Simulation summary

lithium silver scandium oxide LiAgSc₂O₄ (space group P3̄m1, no. 164), (0001) facet, against: InP / r2SCAN / IE (semilocal DFT): 3.89 eV / semilocal electron affinity χ = E_vac − E_C: 0.70 eV
sodium barium strontium oxide Na₄BaSrO₄ (space group P3̄m1, no. 164), (0001) facet / r2SCAN / IE (semilocal DFT): 2.88 eV / semilocal electron affinity χ = E_vac − E_C: -0.54 eV
Ga₈O₁₁F₂(001) slab (space group C2/m, no. 12), atoms: as cut / r2SCAN+rVV10 / IE (semilocal DFT): 9.46 eV / semilocal electron affinity χ = E_vac − E_C: 6.34 eV
Sc₂Al₂Si₁₁C₁₁O₆(0001) slab (space group P3m1, no. 156) / r2SCAN+rVV10 / IE (semilocal DFT): 7.59 eV / semilocal electron affinity χ = E_vac − E_C: 5.64 eV